First-principles data

amorphous SiO2 with 4.1 OH per nm², band of the O-H stretch of OH bonded to Si (one mode per cell) at the reacting site after the step O-H* + O-MoCl4* → (O)2MoCl3* + HCl (earlier: MoCl5 binds at O-H and loses Cl as HCl), 1.5 nm² cell
functional: DFT (PBEsol)
remark: not checked against measurements; one small patch, and a learned potential made the glass; the product may have lower forms
out-of-plane IR intensity per cell: 19 km/mol

H-terminated Si(110) (apart from the reaction site), band of the bend of SiH bonded to three Si (4 modes per cell) at the reacting site before the step SiH2Cl2(g) → SiH2Cl* + Cl* (at two bonded surface atoms (bare Ge and bare Ge)), cell area 1.3 nm²
functional: DFT (PBEsol)
remark: not checked against measurements; rough, from few k-points
IIR per cell (in-plane, x + y): 1200 km/mol

NH2/NH-terminated β-Si3N4(0001) (6.0 NH2 nm⁻², 6.0 NH nm⁻²), band of the antisymmetric N-C stretch of CH3 bonded to N (mixed with the skeletal bend at Si bonded to two C and two N; one mode per cell) at the reacting site after the step N-H* + SiMe2(NMe2)2 → N-SiMe2(NMe2)* + HNMe2, cell area 1.5 nm²
functional: rev-vdW-DF2
remark: not checked against measurements; the product may have lower forms
out-of-plane IR intensity per cell: 3.6 km/mol